DFT results

Calculations on a surface Si atom (bonded to 2 Si, and to 2 O of the adsorbate; 0.4 Å above the adsorbate-free surface's top heavy atom) beside reacted acetylacetone (enol) (split into C5H7O2 (on Si) and H (on Si)) on clean Si(111)(2×2), adatom–rest-atom model (surface coverage 0.65 nm⁻²) with r2SCAN ΔSCF on r2SCAN+rVV10 geometries (remark: the real surface's full reconstruction is left out; other products may be lower) yield a Si 2p3/2 core ionization energy (relative to the vacuum level of the surface with no adsorbate, calibrated using one experimental peak) of 106.20 eV, a XPS chemical shift of Si 2p3/2 from the substrate component of 2.12 eV, an initial-state term of ΔE_B(Si 2p3/2) relative to the substrate line of 1.85 eV and a Si 2p3/2 core-level shift from the substrate line (final-state part only) of 0.27 eV.
Calculations on a Si atom (bonded to 2 C and 2 Cl, and to N of the surface) of intact adsorbed SiMe2Cl2 on bare TiN(100) (coverage 0.86 per nm²) with RPBE ΔSCF on r2SCAN+rVV10 geometries (remark: its lab check passed, but had no case like this; partly dissociated, with a bond stretched by over 18%; at best metastable, as a reacted form is lower) yield a Si 2p3/2 binding energy (referenced to the Fermi level, calibrated to one measured line) of 102.05 eV.
Calculations on a surface Si atom (bonded to 3 Ge, and to N of the adsorbate; 0.4 Å below the adsorbate-free surface's top heavy atom) beside reacted HfCp(NMe2)3 (split into C9H17HfN2 (on Ge) and C2H6N (on Si)) on p(2×2) asymmetric-dimer phase of clean Si0.5Ge0.5(100) (surface coverage 0.82 nm⁻²) with PBEsol ΔSCF on r2SCAN+rVV10 geometries (remark: its lab check passed, but had no case like this; one random arrangement of the alloy; other products may be lower) yield a Si 2p3/2 core ionization energy (relative to the vacuum level of the surface with no adsorbate, calibrated using one experimental peak) of 104.61 eV and a XPS chemical shift of Si 2p3/2 from the substrate component of 0.31 eV.
Calculations on a surface Si atom (bonded to 3 Co and 3 Si, and to N of the adsorbate; level with the adsorbate-free surface's top heavy atom) beside intact adsorbed HNEtMe on bare CoSi2(111), ending in a Si-Co-Si trilayer (coverage 0.91 per nm²) with PBEsol ΔSCF on r2SCAN+rVV10 geometries (remark: its lab check passed, but had no case like this) yield a Si 2p3/2 binding energy (referenced to the Fermi level, calibrated to one measured line) of 99.62 eV and a XPS chemical shift of Si 2p3/2 from the substrate component of 0.04 eV.
With HSE06 ΔSCF on r2SCAN+rVV10 geometries, we obtain for a Si atom (in C4H13N2Si; bonded to H and 2 N, and to O of the surface) of the adsorbed product of the step SiH(NMe2)3 → SiH(NMe2)2* + NMe2* on clean m-HfO2(-111) (surface coverage 0.76 nm⁻²) (remark: its lab check passed, but had no case like this; the product may have lower forms) a Si 2p3/2 core ionization energy (relative to the vacuum level of the surface with no adsorbate, calibrated using one experimental peak) of 107.61 eV.
With r2SCAN ΔSCF on r2SCAN+rVV10 geometries, we obtain for a Si atom (in C6H16NSi; bonded to 2 H and N, and to 2 O of the surface) of reacted SiH3(NiPr2) (split into C6H16NSi (on Ga and O) and H (on Ga)) on bare β-Ga2O3(010) (coverage 0.73 per nm²) (remark: its lab check passed, but had no case like this; the surface is metastable, as it has a lower form; other products may be lower) a Si 2p3/2 core ionization energy (relative to the vacuum level of the surface with no adsorbate, calibrated using one experimental peak) of 107.95 eV.
Calculations on a surface Si atom (bonded to 3 N, and to O of the adsorbate; 2.1 Å below the adsorbate-free surface's top heavy atom) beside reacted O2 (split into O (on N) and O (on Si)) on non-crystalline Si3N4 with 4.3 F and 4.3 NH terminations per nm² (surface coverage 0.86 nm⁻²) with PBEsol ΔSCF on r2SCAN+rVV10 geometries (remark: its lab check passed, but had no case like this; one small patch, and a learned potential made the glass; the surface is metastable, as it has a lower form; other products may be lower) yield a Si 2p3/2 core ionization energy (relative to the vacuum level of the surface with no adsorbate, calibrated using one experimental peak) of 106.55 eV and a XPS chemical shift of Si 2p3/2 from the substrate component of -0.31 eV.
With PBEsol ΔSCF on r2SCAN+rVV10 geometries, we obtain for a Si atom (in Cl5Si2; bonded to 2 Cl and Si, and to O of the surface) of reacted Si2Cl6 (split into Cl5Si2 (on O) and Cl (on Zn)) on hydroxylated wurtzite ZnO(0001), with 5.6 bridging OH per nm² (coverage 0.92 per nm²) (remark: its lab check passed, but had no case like this; the slab has an unscreened polarization field; the slab's own field lowers the top's lines by roughly 0.2 eV against the substrate's; other products may be lower) a Si 2p3/2 core ionization energy (relative to the vacuum level of the surface with no adsorbate, calibrated using one experimental peak) of 105.55 eV.
Calculations on a surface Si atom (bonded to 4 Ti and 2 Si, and to C of the adsorbate; level with the adsorbate-free surface's top heavy atom; one of 2 alike) beside reacted CF2 (split into CF (on Si and Ti) and F (on Ti)) on pristine C54 TiSi2(001) (surface coverage 0.64 nm⁻²) with PBEsol ΔSCF on r2SCAN+rVV10 geometries (remark: its lab check passed, but had no case like this; the thin slab distorts; the surface is metastable, as it has a lower form; other products may be lower) yield a Si 2p3/2 binding energy (referenced to the Fermi level, calibrated to one measured line) of 99.48 eV and a XPS chemical shift of Si 2p3/2 from the substrate component of 0.33 eV.
With r2SCAN ΔSCF on r2SCAN+rVV10 geometries, we obtain for a Si atom (bonded to 2 N and 2 C) of intact adsorbed SiMe2(NMe2)2 on hydroxylated anatase TiO2 (001) facet with 4.7 singly coordinated OH groups per nm² (surface coverage 0.78 nm⁻²) (remark: its lab check passed, but had no case like this; the real surface's full reconstruction is left out; at best metastable, as a reacted form is lower) a Si 2p3/2 core ionization energy (relative to the vacuum level of the surface with no adsorbate, calibrated using one experimental peak) of 106.13 eV.
Calculations on a Si atom (bonded to N and 3 C) of intact adsorbed SiMe3(NMe2) on bare zinc-blende ZnS(110) (surface coverage 0.82 nm⁻²) with HSE06 ΔSCF on r2SCAN+rVV10 geometries (remark: its lab check passed, but had no case like this) yield a Si 2p3/2 core ionization energy (relative to the vacuum level of the surface with no adsorbate, calibrated using one experimental peak) of 106.35 eV.
With PBEsol ΔSCF on r2SCAN+rVV10 geometries, we obtain for a Si atom (in a molecule with no bond to the surface; bonded to 3 O and C) of intact adsorbed Si(nPr)(OMe)3 on (101)-oriented α-cristobalite SiO2 with surface concentrations of 2.4 × 10¹⁴ OSi(CH3)3/cm² and 2.4 × 10¹⁴ OH/cm² (surface coverage 0.61 nm⁻²) (remark: its lab check passed, but had no case like this; one of several forms of this termination) a Si 2p3/2 core ionization energy (relative to the vacuum level of the surface with no adsorbate, calibrated using one experimental peak) of 106.70 eV and a XPS chemical shift of Si 2p3/2 from the substrate component of -0.88 eV.
Calculations on a Si atom (bonded to 3 H, and to Ir of the surface) of intact adsorbed SiH3 on clean Ir(111) (surface coverage 0.98 nm⁻²) with PBEsol ΔSCF on r2SCAN+rVV10 geometries (remark: its lab check passed, but had no case like this; at best metastable, as a reacted form is lower) yield a Si 2p3/2 binding energy (referenced to the Fermi level, calibrated to one measured line) of 98.86 eV.